DFT results

According to rMS-RPBEl, YRu2GeSi [I4mm, no. 107] has a volume of 17 Å³/atom.